Calculated properties

Crystal & Space group & Case & observed & Method & Remark & Result \\
\hline
wurtzite gallium phosphide & P6$_3$mc, no. 186 & -1.5% biaxial strain in the (0001) plane & unstrained GaP (F-43m): hole mass 0.6 m_e (single value) & PBE & - & orientationally averaged effective hole mass (harmonic average) 0.254 m_0; energy relative to the unstrained structure 5.652 meV/atom; average in-plane normal stress (+ tensile, − compressive) -2.972 GPa \\
GaB$_2$N$_2$P & P3m1, no. 156 & - & - & LDA & - & orientationally averaged effective hole mass (harmonic average) 0.380 m_0 \\
Al$_3$ScO$_6$ & R3, no. 146 & - & - & PBEsol & doubtful & orientationally averaged effective hole mass (harmonic average) 1.010 m_0 \\
K$_4$SbVO$_6$ & P3, no. 143 & - & - & LDA & doubtful & orientationally averaged effective hole mass (harmonic average) 8.422 m_0 \\
In$_4$Te$_2$SeS & P3m1, no. 156 & +1.5% biaxial strain in the (0001) plane & - & r²SCAN & - & orientationally averaged effective hole mass (harmonic average) 0.127 m_0 \\
HgInAlTe4 & I-4 & - & - & PBE+D3(BJ) & - & orientationally averaged effective hole mass (harmonic average) 0.203 m_0 \\
TiSiC$_2$ & P6$_3$mc, no. 186 & - & - & PBE & - & orientationally averaged effective hole mass (harmonic average) 0.604 m_0 \\
InGaZnO$_4$ (IGZO) & R3m, no. 160 & -2% biaxial strain in the (0001) plane & - & PBE & doubtful & orientationally averaged effective hole mass (harmonic average) 1.004 m_0 \\